| formula | symmetry | case | method | remark | result | experimental value |
|---|---|---|---|---|---|---|
| monoclinic Na₂MnO₃ | C2/m, No. 12 | - | r²SCAN | - | formation energy -2.01 eV/atom | - |
| tetragonal BaInAlTe₄ | P4/nbm, No. 125 | - | r2SCAN+rVV10 | - | mean atomic volume 37.1 Å3/atom | - |
| tetragonal Nb₃Mn₃C | I4₁md, No. 109 | - | r²SCAN | - | mass per unit volume 7.54 g/cm³; decomposition energy ΔE_d (compound minus competing phases) -1 meV/atom; energy of cohesion 5.50 eV/atom; total density of states (TDOS) at E_F 0.46 per eV per atom | - |
| tetragonal MgBeTe₂ | I4̄2d, No. 122 | - | G0W0 from r2SCAN | - | theoretical smallest vertical QP gap minus fundamental QP gap (G₀W₀ without e–h interaction) 0.00 eV | - |
| (201)-oriented orthorhombic Li₂MnH₄ surface | Cmmm, No. 65 | - | r²SCAN | - | surface formation energy 0.38 J/m² | - |
| B2 MnNi | Pm-3m | - | r²SCAN | - | bulk modulus B 152 GPa | - |
| tetragonal Nd₃Ni₂Al₅ | P4/mbm, No. 127 | - | r²SCAN | - | formation energy -0.55 eV/atom | - |
| cubic La₃RuIn | Pm3̄m, No. 221 | - | derived from r2SCAN and from the RPA on formation and cohesion (on r2SCAN's orbitals) | - | discrepancy in energy of formation between the random-phase approximation and the exchange-correlation functional 0.311 eV/atom | - |
| Sr3Sc2O6 | I4/mmm | - | diffusion Monte Carlo on cohesion (with LDA's fixed nodes, against r2SCAN) | - | diffusion Monte Carlo correction to the cohesive energy -0.10 eV/atom | - |
| hexagonal Sc₅As₄Te | P6₃/mmc, No. 194 | - | r²SCAN | the crystal is unstable | energy liberated on incorporation of H₂ 0.33 eV per molecule | - |
| trigonal TiFe₅ | P3̄m1, No. 164 | - | r²SCAN | - | formation energy -0.08 eV/atom | - |
| orthorhombic GeTe₃ | Pmm2, No. 25 | - | rev-vdW-DF2 | - | theoretical E_gap 0.00 eV | - |
| (211)-oriented cubic LiMnIrH₆ surface | F4̄3m, No. 216 | - | r²SCAN | may be polar | surface formation energy 0.80 J/m² | - |
| monoclinic Gd₂PtGe₂ | C2/m, No. 12 | - | r²SCAN | - | mean atomic volume 21.3 Å3/atom | - |
| orthorhombic silicon monotelluride | Cmc2₁, No. 36 | scheme: MBD-FI, parts: layers | HSE06+MBD-FI (on r2SCAN+rVV10's structures) | - | HSE06+MBD-FI exfoliation energy 16.2 meV Å⁻² | - |
| orthorhombic HfCoSi₃ | Cmmm, No. 65 | - | r²SCAN | - | formation energy -0.55 eV/atom | - |
| rhombohedral Ba₃In(BO₃)₃ | R3̄, No. 148 | gap: HSE06 | the Bethe-Salpeter equation (on r2SCAN's bands, from HSE06's gap) | - | first bright exciton energy (based on the HSE06 gap) 4.89 eV | - |
| (001)-oriented orthorhombic Hf₆TcFe₅ surface | Immm, No. 71 | NSP calculation | r²SCAN | - | surface formation energy 2.72 J/m² | - |
| half-Heusler ScNiBi | - | - | the RPA on a second structure type (on r2SCAN's orbitals) | - | RPA relative energy of the PbFCl-type structure 158 meV/atom; absolute value of ΔE_RPA relative to the PbFCl structure type 158 meV/atom | - |
| Mn5Co6Ga | Cmmm | - | r²SCAN | - | formation energy -0.15 eV/atom | - |
| monoclinic bismuth nickel manganese oxide | P2₁/c, No. 14 | double counting: fixed, bands: pbesol, kelvin: 600 | PBEsol+DMFT at 600 K with a fixed double counting, paramagnetic | - | theoretical paramagnetic-phase band gap from dynamical mean-field theory 1.5 eV; largest PM-state long-lived site magnetic moment along one axis calculated with DMFT 2.87 μ_B; largest equal-time local moment along one axis in DMFT 3.113 μ_B | - |
| hexagonal MnScO₃ | - | - | r²SCAN | - | bulk modulus B 191 GPa | - |
| cubic V₂MoRe | Fm3̄m, No. 225 | - | r²SCAN | - | bulk modulus B 273 GPa | - |
| ZrCl4 | P2/c | - | optB86b-vdW | - | mass per unit volume 2.84 g/cm³; decomposition energy ΔE_d (compound minus competing phases) -398 meV/atom | density 2.8 g/cm³ (298 K) |